Calculated properties

Task: estimate the ωB97M(2) with measured sublimation enthalpies result for the reaction Ir(C2H4)2(acac)(g) + 7 O3(g) → Ir(s) + 9 CO(g) + 15/2 H2(g) + 7 O2(g) (acac: acetylacetonate) (remark: the same calculation in ωB97M-V missed its lab check).
Answer: ΔH_298K for the reaction -19.80 eV

Q: What does G0W0@ωB97X-D3(BJ)//ωB97X-D3(BJ) give for gaseous MoCl2(NMe2) (name: dichloro(dimethylamido)molybdenum) (remark: not checked against measurements)?
A: The electron binding energy of occupied level 19, numbered downward from the highest with degenerate levels taken together is 21.0 eV, the electron binding energy of occupied level 20, numbered downward from the highest with degenerate levels taken together is 23.9 eV, the electron binding energy of occupied level 21, numbered downward from the highest with degenerate levels taken together is 23.9 eV and the electron binding energy of occupied level 22, numbered downward from the highest with degenerate levels taken together is 28.3 eV.

Task: estimate the HSE06 on r²SCAN geometries result for a Zn atom (with a share of the trapped electrons; neighbours O at 1.94, 2.04 and 2.19 Å; nearest metal Ga at 2.47 Å; 3.65 Å from the defect) at interstitial H (charge -1; as a hydroxyl; nearest metals Zn at 2.5 Å, Ga at 2.5 Å, Zn at 2.6 Å, Zn at 2.7 Å and Zn at 3.0 Å) in a-GaZnO (Ga:Zn = 1:2) (remark: such values missed their lab check; a learned potential made the glass; metals trap two of the electrons, and in HSE06 such forms are almost never as stable as charge +1; includes a lasting rearrangement of the glass).
Answer: nuclear quadrupole coupling constant C_Q of ⁶⁷Zn -26.6 MHz and η (EFG) 0.56

Task: estimate the r²SCAN ΔSCF on r²SCAN+rVV10 geometries result for a Ga atom (bonded to 3 C, and to O of the surface) of intact adsorbed GaMe3 on hydroxylated (-111) surface of monoclinic ZrO2 with 4.5 bridging OH groups per nm² (0.75 nm⁻² coverage) (remark: not checked against measurements; a bond of the surface opens).
Answer: Ga 2p3/2 binding energy minus that of Ga bonded to 3 C in gaseous trimethylgallium -2.47 eV, Ga 2p3/2 ΔE_i, initial-state part, relative to Ga bonded to 3 C in gaseous TMGa -1.26 eV and core-hole screening contribution to the Ga 2p3/2 BE shift, referenced to Ga bonded to 3 C in gaseous TMG -1.21 eV

Q: What does r²SCAN ΔSCF on r²SCAN+rVV10 geometries give for a surface O atom (bonded to 3 Hf, and to In of the adsorbate; 3.2 Å below the adsorbate-free surface's top heavy atom) beside intact adsorbed InMe3 on a-HfO2 with F coverage of 6.7 nm⁻² (0.84 nm⁻² coverage) (remark: its lab check passed, but had no case like this; one small patch, and a learned potential made the glass; the surface is metastable, as it has a lower form)?
A: The BE(O 1s) relative to E_vac of the surface prior to adsorption (single-line experimental calibration) is 536.15 eV, the O 1s chemical shift referenced to the substrate's own O 1s line is 0.52 eV, the initial-state contribution to the O 1s core-level shift relative to the substrate peak is 0.57 eV and the core-hole screening contribution to the O 1s BE shift relative to the substrate signal is -0.05 eV.

Task: estimate the r²SCAN with semicore states result for an O atom (bonded to 1 In and 2 Zn at 1.91 to 2.12 Å) in amorphous In-Ga-Zn oxide (In:Ga:Zn = 5:1:6) (defect-free, quenched sample 6) (remark: such values missed their lab check; a learned potential made the glass).
Answer: C_Q(¹⁷O) 3.52 MHz

Task: estimate the HSE06 hybrid DFT result for Mn on Ga's site next to Si on Ga's site in wurtzite GaN (space group P63mc) (charge 0, spin 5/2, about Cs symmetry, nucleus: Si with 4 N at 1.74 to 1.79 Å, part of the defect, 3.18 Å from the atom with the most spin).
Answer: spin density integrated over the atom's Voronoi cell 0.008 electrons, N_s↑ − N_s↓ in the atom's PAW sphere 0.001 electrons, site-projected net spin of p character (PAW sphere) 0.002 electrons and d contribution to the site's PAW-sphere spin magnetisation 0.002 electrons

Task: estimate the GGA-PBEsol result for a lone Al adatom on stepped Au(111) at the B step (triangular microfacet) (remark: the same calculation in r2SCAN+rVV10 missed its lab check on metal adatoms; the adatom is metastable, as it's lower once it enters or rearranges the surface).
Answer: adsorption energy at the step foot, relative to the free atom (negative = bound) -4.644 eV

Q: What does collision-limit rate theory on r²SCAN-D4//ωB97X-D3(BJ) give for gas-phase ligand exchange between Zr(CH3)3Cl and Al(CH3)3 to form Zr(CH3)4 and Al(CH3)2Cl (remark: not checked against measurements; no saddle was found, and the real rate may be far lower)?
A: The log10 of the upper-bound bimolecular rate constant in cm³/(molecule·s) at 100 °C (high-pressure limit) is -14.9, the log10 of the upper-bound bimolecular rate constant in cm³/(molecule·s) at 200 °C (high-pressure limit) is -13.6, the log10 of the upper-bound bimolecular rate constant in cm³/(molecule·s) at 300 °C (high-pressure limit) is -12.7 and the log10 of the upper-bound bimolecular rate constant in cm³/(molecule·s) at 400 °C (high-pressure limit) is -12.0.

Task: estimate the HSE06 hybrid DFT result for oxygen-site bromine in Y3Al5O12 garnet (remark: a lower state may be missing; the carriers may be the host's own; a charge may not be stable; the host's gap may be too narrow; this method missed its lab check).
Answer: trap level E_t − E_v (3+/2+) 0.52 eV and trap depth E_c − E_t (3+/2+) 5.76 eV

Task: estimate the TASK on r²SCAN geometries result for rutile GeO2 (P42/mnm) with H on 3.12% of the O sites (2.2×10²¹ cm⁻³) (periodic array of neutral dopants, at the undoped r2SCAN lattice, no spin-orbit coupling) (remark: the same calculation in HSE06 missed its lab check; its carriers are neither clearly free nor bound).
Answer: theoretical bandgap shift upon doping, measured between the host-like band edges 0.405 eV

Task: estimate the r2SCAN meta-GGA result for an O atom (bonded to 1 Ga and 3 Zn; 2.44 Å from the defect) at an O vacancy with one H 3.5 Å away (charge -1; as H on metal; the missing O was bonded to 3 In and 1 Zn; the metals nearest to the vacant site are Zn at 1.5 Å, Zn at 1.7 Å, Zn at 1.8 Å, Zn at 2.4 Å and Zn at 3.2 Å) in amorphous InGaZnO4 (remark: such values missed their lab check; a learned potential made the glass; metals trap two of the electrons, and in HSE06 such forms are almost never as stable as charge +1; includes a lasting rearrangement of the glass).
Answer: C_Q(¹⁷O) 3.30 MHz and η (EFG) 0.69

Task: estimate the rev-vdW-DF2 result for the transition state for diffusion of O into the Si-terminated MnP-type RhSi(011) surface (axes b < a < c, the most weakly bound atom of an adsorbed layer of 5.1 O atoms/nm² (4 per cell), with the others left on the surface, between its most stable site on the surface and that up to 2.15 Å deep) (remark: the saddle leads to a state with a displaced host atom).
Answer: height of O relative to the top atomic plane of the clean surface -0.49 angstrom, d_min(O–Si) 1.66 angstrom, d_min(O–Rh) 1.99 angstrom, distance d_O–O to the nearest neighbouring O of the overlayer 2.57 angstrom and O Bader charge -1.22 e

Q: What does harmonic transition-state theory on RPBE//rev-vdW-DF2 give for MoOF4* → MoOF3* + F* on Mo(110) precovered with 10.7 F/nm² (A = 1.12 nm²) (remark: the layer has a lower arrangement that the search missed; the layer rearranges into a higher form than its reference, and a lower one may exist; may be too fast, as any rise to the separated fragments isn't counted)?
A: The log10 of the reactive sticking probability at 300 °C, assuming no blocking by the layer is -2.4.

Task: estimate the PW6B95-D3(BJ)//ωB97X-D3(BJ) result for the protonolysis reaction Al(C2H5)2Cl(g) + HCl(g) → Al(C2H5)Cl2(g) + C2H6(g).
Answer: molar reaction enthalpy Δ_rH at T = 298 K -169.1 kJ mol⁻¹

Task: estimate the HISS result for indium-site cobalt in c-In2O3 (In site with 6 O ligands, mean bond length 2.18 Å, net spin moment 1 μB when the charge is +1 and 2 μB when it is 0, metastable geometry at charge 0) (remark: a lower electronic state was found; such values missed their lab check).
Answer: vertical luminescence energy for conduction-band electron capture, initial defect charge +1 1.14 eV and vertical electron photoionization energy of the defect in charge state 0 3.28 eV